compound  symmetry  case  method  remark  result
monoclinic HfO2  -  N_O-N_O pair, at O sites with 3 Hf neighbors (average 2.08 Å) and 3 Hf neighbors (average 2.08 Å), spin moment 1 μB in the +3 charge state and 2 μB in the +2 charge state, with the +2 charge state in a metastable structure  HISS  it has rearranged away from the named sites; the host also self-traps holes; such values missed their lab check  Eem for hole capture at q = +2 (vertical, if radiative) 1.21 eV; vertical valence-band-to-defect transition energy, initial charge +3 4.39 eV
wurtzite ZnO  P6_3mc, no. 186  V_Zn-H_i pair, μ_tot(q = +1) = 2 μB, μ_tot(q = 0) = 1 μB  HISS  such values missed their lab check  vertical optical emission energy, conduction band to defect, charge +1 before capture 1.58 eV; vertical valence-band-to-defect transition energy, initial charge +1 1.88 eV
c-Si  -  Bi_Si-Si_i pair, μ_tot(q = +3) = 0 μB, μ_tot(q = +2) = 1 μB  HSE06 hybrid DFT  one charge is never the lowest (negative U); the pair isn't bound at some charges; such energies were too low in their lab check  vertical optical emission energy, conduction band to defect, charge +3 before capture 0.64 eV; vertical photoionisation energy for electron release from charge state +2 1.13 eV; vertical valence-band-to-defect transition energy, initial charge +3 0.50 eV
4H-SiC  P63mc  Zn on Si's site, on the hexagonal site of Si, net spin 2 μB at charge 0 and 1 μB at charge -1, in a metastable form at charge 0 and -1  HISS  the spin is unsure; such values missed their lab check  vertical optical emission energy, conduction band to defect, charge 0 before capture 2.31 eV; vertical photoionisation energy for electron release from charge state -1 3.15 eV; Eem for hole capture at q = -1 (vertical, if radiative) 0.53 eV; vertical valence-band-to-defect transition energy, initial charge 0 1.37 eV